Simulation summary

r2SCAN meta-GGA gives the Pt-Zn compound Pt3Zn7 (space group Imm2, no. 44) an energy of formation of -0.4 eV/atom.
r2SCANh predicts that MgZn2N2 (space group P-3m1) has an energy of formation of -0.3 eV/atom.
revTPSS predicts that Ti4GaGe (space group P-6) has an energy of formation of -0.6 eV/atom.
HSE06 hybrid DFT predicts that Al2SiS (space group I-42d, no. 122) has an energy of formation of -0.4 eV/atom.
r2SCAN+rVV10 predicts that the Mo-Zn compound MoZn (space group Amm2, no. 38) has an energy of formation of 0.1 eV/atom.
r2SCAN meta-GGA predicts that Mg4ZrN4 (magnesium zirconium nitride) (space group P2/c, no. 13) has an energy of formation of -0.9 eV/atom.
r2SCAN+rVV10 predicts that Sn3O2I2 (space group Pnma, no. 62) has an energy of formation of -1.0 eV/atom.
r2SCAN meta-GGA gives Hf2ZrC2OF (space group R3m) an energy of formation of -2.1 eV/atom.
HSE06 hybrid DFT gives Pd6AsS (space group P21/m, no. 11) an energy of formation of -0.4 eV/atom.
r2SCANh gives In8Ga24BiP31 (indium gallium bismuth phosphide) (space group Cm, no. 8) an energy of formation of -0.5 eV/atom.
r2SCAN+U gives Cu2SiF6 (space group Pa-3, no. 205) an energy of formation of -2.4 eV/atom.
r2SCAN meta-GGA gives Ti2TaO3 (titanium tantalum oxide) (space group P-62m, no. 189) an energy of formation of -2.5 eV/atom.